iPrOH adsorbed on amorphous HfO2 with 6.7 F per nm², coverage 0.84 per nm², intact; r²SCAN+rVV10 (remark: one small patch, and a learned potential made the glass; the surface is metastable, as it has a lower form; a bond of the surface opens); shortest O-Hf bond length between adsorbate and surface: 2.19 Å; shortest H···F hydrogen-bond distance (adsorbate O-H donor): 1.67 Å; largest C-O bond length change upon adsorption: 0.033 Å; largest O-H bond length change upon adsorption: 0.021 Å; largest C-H bond length change upon adsorption: -0.010 Å